DFT results

DFT-HSE06 predicts that As5Ga4In3P2 in Cm has a mean Ga–neighbor distance (4 nearest neighbors) of 2.465 angstrom.

DFT-r2SCAN gives ordered W0.75Mo0.25 in I4/mmm a volume per atom of 16 Å3/atom.

DFT-r2SCAN gives a neutral H interstitial in Mn6N in C2/m (28-atom cell, Mn-rich) (remark: doubtful: the cells may be in different spin or electronic states, so their differences needn't come from the stated change) a formation enthalpy of 0.5 eV.

DFT-r2SCAN gives a Te atom occupying an As lattice site in chalcopyrite zinc silicon arsenide in I-42d (25% Te doping) a computed electronic gap between occupied and empty levels of 0.000 eV.

DFT-HSE06 predicts that Er substituting for Bi in rhombohedral BiAlO3 in R3c (1 in 8) (remark: doubtful) has a computed max. energy gap near EF of 4.200 eV.

DFT-r2SCAN gives D019 InTi3 a lattice parameter a of 5.900 angstrom and a cell length c of 4.771 angstrom. Experiment gives InTi3 (P63/mmc) a = 5.85 Å (Ni3Sn type).

BLYP gives Au9Mg2 in P-1 a density of states within about 0.4 eV of the Fermi energy of 0.269 states/eV per atom.

N12 gives an In atom occupying a Ga lattice site in CGa2V3 in P4132 (1 in every 8 substituted) a computed electronic gap between occupied and empty levels of 0.000 eV.

DFT-r2SCAN predicts that Co6Ir6Mo3Nb in Imm2 has a formation energy from the elements of -0.2 eV per atom.

DFT (LDA) predicts that the (010) surface of TiV2C2 in Immm (4.0 Å film) has an electron work function of 4.3 eV.

MS-B86bl gives the (001) facet of Ag2Te3 in Immm (thickness t = 14.9 Å) an electron work function of 4.9 eV.

TASK gives InIrMg2O6 in R3 (remark: not the ground state) a maximum spin magnetic moment on a single atom of 1.226 μB.

rev-vdW-DF2 predicts that a Pd atom occupying a Cu lattice site (site 6 of 6) in Cu11Sb3 in Pm (1 in every 22 substituted) (remark: doubtful: it includes the strain energy of another functional's geometry) has a ΔE_sub of -0.6 eV.

DFT-HSE06 predicts that the (110) facet of LaPd2Zr in P4/mmm (thickness t = 9.5 Å) (remark: doubtful: it includes the strain energy of another functional's geometry) has a specific surface energy of 1.0 J/m^2.

sX-LDA gives indium sulfide in R-3c a computed minimum vertical band gap of 1.252 eV. Experimentally, In2S3 (β, I41/amd) has a smallest direct gap of 2.0 eV (300 K, optical).

PBEsol+SOC predicts that Ag3Ti2 in P4/nmm has a density of states within about 0.2 eV of the Fermi energy of 0.546 states/eV per atom, a maximum spin magnetic moment on a single atom of 0.438 μB and a largest magnitude of the atomic orbital moment μL of 0.008 μB.

DFT (LDA) gives a Pb atom occupying a Mo lattice site in Cr3FeMo2 in R-3m (1 in every 8 substituted) a density of states within about 0.4 eV of the Fermi energy of 1.313 states/eV per atom and a spin polarization near the Fermi level of -0.59 %.

DFT-HSE06 predicts that the (11-20) facet of Ag2BaIn4Rh in R-3m (thickness t = 11.5 Å) has a computed E_gap of 0.0 eV.

DFT-PBEsol predicts that AgAl2Ti in P4mm has a bulk modulus B of 108 GPa.

DFT-r2SCAN predicts that CdMgS4Zn2 in P3m1 has a lattice parameter a of 3.934 angstrom and a cell length c of 12.96 angstrom.

DFT-HSE06 predicts that Al2As3In2P in Cmm2 has a bulk modulus B of 70 GPa.

MACE-MPA-0 (machine-learned potential) gives NiAsO4 in I41md (remark: without LO-TO splitting) an ω_max(Γ) of 709 cm^-1.

DFT-r2SCAN predicts that Ag2BiF8Sb in I4/mmm (remark: doubtful) has a harmonic average of the effective mass of holes over crystal directions of 5.852 m₀.

OFR2 predicts that Mo2Cr3C2 in C2/m has a volume per atom of 10 Å3/atom.